| Formula | Symmetry | System | lab value | Functional | Remark | Result |
|---|---|---|---|---|---|---|
| Mn-Fe-Zn-Al compound Mn₃FeZn₂Al₂ | Fmmm, orthorhombic | - | - | r2SCAN-L | doubtful: it includes the strain energy of another functional's geometry | mixing enthalpy with respect to P4/mmm Fe₂ZnAl and P4/mmm Mn₂ZnAl -9.650 meV atom⁻¹ |
| TlCuHfS₃ (thallium copper hafnium sulfide) | Cmcm, orthorhombic | (110) face, 10.6 Å film | - | sX-LDA | - | calculated Eg 1.71 eV |
| Ca₂SnS₄ (calcium tin sulfide) | Pbam, orthorhombic | (100) face, 7.0 Å film | - | r2SCAN+D3(BJ) | - | E_vac − E_VBM 5.50 eV |
| V-Mo compound VMo₃ | Immm, orthorhombic | (010) face, 8.7 Å film | - | r2SCAN | - | E_vac − EF 4.62 eV |
| Cr6Rh5Pt | Immm | (001) surface, 16.7 Å film | - | r2SCAN | - | calculated Eg 0.00 eV |
| Ag₃O₂ (silver oxide) | R3̄m, rhombohedral | - | - | r2SCAN | - | DOS within ~0.4 eV of EF 0.541 states/eV per atom |
| Ca-Au-Ag-Al compound CaAu₂AgAl₂ | P3̄m1, trigonal | - | - | MACE-MPA-0 (machine-learned potential) | without LO-TO splitting | highest phonon wavenumber at q = 0 (without LO–TO splitting) 250 cm^-1 |
| Rb2NaAs | P63/mmc | (10-10) surface, 9.3 Å film | - | LDA | doubtful: it includes the strain energy of another functional's geometry | E_surf 0.41 J/m2 |
| ditantalum silicide (Ta₂Si) | I4/mcm, tetragonal | Lu replacing Ta, 1 in 16 | - | HSE06 | - | DOS within ~0.4 eV of EF 0.438 states/eV per atom |
| LaBiTe (lanthanum bismuth telluride) | Pnma, orthorhombic | (100) face, 4.0 Å film | - | r2SCAN | - | E_surf 0.89 J/m2 |
| RuIrO₄ (ruthenium iridium oxide) | Cmmm, orthorhombic | (010) face, 9.5 Å film | - | LDA (VWN) | - | calculated Eg 0.00 eV |
| Fe₃Ge (iron germanide) | Fm3̄m, cubic | Pt replacing Fe (next to 8 Fe), 8.33% Pt | - | TM | - | DOS within ~0.4 eV of EF 0.920 states/eV per atom; DOS spin polarization near EF -28.51 %; net spin magnetic moment per cell 21.73 Bohr magnetons; maximum local spin moment 2.472 Bohr magnetons |
| Al₃PAs₂(101̄0) | P6₃mc, hexagonal | 6.9 Å film | - | HSE06 | - | E_surf 0.74 J/m2 |
| Sc2HfIr9 | P4/mmm | - | - | r2SCAN | - | DOS within ~0.4 eV of EF 0.843 states/eV per atom |
| Mg4NbPd5 | P4/mmm | (110) surface, 8.3 Å film | - | PET-MAD-S 1.6 (machine-learned potential) | - | E_surf 1.42 J/m2 |
| Ir-Pd compound IrPd₅ | P6̄m2, hexagonal | Pt replacing Pd (site 2 of 3), 1 in 45 | - | r2SCAN | - | substitution energy E_sub -0.08 eV |
| CaNi₂P₄ (calcium nickel phosphide) | Fddd, orthorhombic | (100) face, 3.8 Å film | - | PBEsol+DMFT | - | largest screened d-shell local moment in the paramagnetic phase 0.060 Bohr magnetons; largest instantaneous d-shell magnetic moment 1.028 Bohr magnetons |
| Ti-Co-Ni-Al compound TiCoNi₄Al₄ | Cm, monoclinic | (010) face, 8.1 Å film | - | PBEsol | - | E_vac − EF 4.73 eV |
| Mg₂Cd₄S₅Se | Cm, monoclinic | Mn replacing Cd (site 2 of 4), 1 in 12 | - | r2SCAN | - | unit cell dimension a 15.21 Å; b lattice parameter 4.140 Å; unit cell dimension c 9.804 Å; mean dopant-site bond length (CN = 4) 2.467 Å; volume change per atom -0.767 % |
| Ca2BiO4 | Fd-3m | neutral O vacancy, 56-atom cell | - | PBEsol | doubtful: the cell isn't fully relaxed | DOS within ~0.4 eV of EF 0.305 states/eV per atom |
| Cs₂NaErF₆ (cesium sodium erbium fluoride) | I4/mmm, tetragonal | Rb replacing Cs, 1 in 6 | - | HSE06 | not the ground state; doubtful: the cell isn't fully relaxed | calculated largest spacing between adjacent energy levels near the Fermi level 7.557 eV; calculated E_LUMO − E_HOMO 7.557 eV; net spin magnetic moment per cell 9 Bohr magnetons; maximum local spin moment 2.961 Bohr magnetons |
| Sn₃Ge₃Si₅C | Cm, monoclinic | - | - | PBEsol | - | volume 22.0 Å^3/atom |
| Au-Cu-Sn-Bi compound Au₂Cu₂Sn₃Bi | P3m1, trigonal | neutral Sn antisite on the Au site (next to 3 Bi, 2 Cu and 3 Sn), 32-atom cell, from the pure elements | - | PBEsol | - | E_f 0.84 eV |
| MgZnO₂ (magnesium zinc oxide) | C222, orthorhombic | neutral Mg vacancy (site 2 of 2), 24-atom cell | Mg0.5Zn0.5O (alloy): band gap = 4.5 eV (film) | LAK | - | calculated largest spacing between adjacent energy levels near the Fermi level 1.898 eV; calculated E_LUMO − E_HOMO 0.278 eV |